Calculated properties

With HSE06, we obtain for the (11-20) surface of SnHgS2 (space group P-3m1) (10.9 Å film) a calculated energy gap of 0.0 eV.
With PBEsol, we obtain for the (0 0 1) Pb₂SO₄F₂ surface (space group C2/c) (d_slab = 16.4 Å) a γ_surf of 0.3 J m-2.
Calculations on the Zn_{Al} defect (10-fold site) in Nb₂Al₃ (space group Fdd2) (on 1 of 18 sublattice sites) with PBEsol yield a ΔE_sub of 0.1 eV.
Calculations on the (0 0 1) scheelite LiYF₄ surface (d_slab = 10.7 Å) with r2SCAN yield a valence band maximum below the vacuum level of 9.2 eV.
With HSE06, we obtain for the (0 1 0) ordered GaP₀.₅Sb₀.₅ surface (space group Cm) (d_slab = 6.1 Å) a calculated energy gap of 0.7 eV.
Calculations on the Al_{In} defect (5-fold site) in In₃GeO₆ (space group Cmc2₁) (on 1 of 12 sublattice sites) with PBEsol yield an electronic DOS in a window of about ±0.4 eV centered on the Fermi energy of 0.111 states/eV per atom.
Calculations on TaTiSi (space group P4/mbm) with r2SCAN yield an electronic DOS in a window of about ±0.4 eV centered on the Fermi energy of 0.575 states/eV per atom, a GH of 133.5 GPa, a Hill Young's modulus EH of 323.9 GPa, an elastic constant C11 of 335.7 GPa, an elastic constant C12 of 132.4 GPa and an elastic constant C13 of 102.4 GPa.
With r2SCAN, we obtain for the (10-10) surface of LaScPd2Ga2 (space group P-3m1) (3.8 Å film) an electron work function of 4.1 eV.